First-principles data

formula & space group & system & method & remark & result \\
\hline
PtTeCl$_{2}$ & #2 & - & r2SCAN+rVV10 & doubtful: two programs disagree under rev-vdW-DF2 & hole conductivity effective mass (directional harmonic mean) 1.291 m₀ \\
Sc4GaGeC2 & P-6m2 & (11-20) surface, 8.2 Å film & PBEsol & doubtful & average DOS within approximately ±0.2 eV of the Fermi level 0.421 states/eV per atom \\